We ran r2SCAN+rVV10 shifted to the HSE06 gap on LaPb6O7Br in Cmcm, no. 63 and found that its energy at which direct absorption first reaches 1 per micrometre is 3.04 eV, its computed absorption onset relative to the band gap is 0.36 eV, its energy at which direct absorption first reaches 10 per micrometre is 3.54 eV, its direct absorption coefficient at 589 nm is 0.00 per μm and its η_max of an ideal 0.5 μm thick solar cell (direct transitions only) is 3.7 %.
We ran r2SCAN shifted to the HSE06 gap on PuYLi2F8 in I-4, no. 82 and found that its energy at which direct absorption first reaches 1 per micrometre is 4.25 eV, its computed absorption onset relative to the band gap is 0.54 eV, its energy at which direct absorption first reaches 10 per micrometre is 7.73 eV, its direct absorption coefficient at 589 nm is 0.00 per μm and its η_max of an ideal 0.5 μm thick solar cell (direct transitions only) is 0.1 %.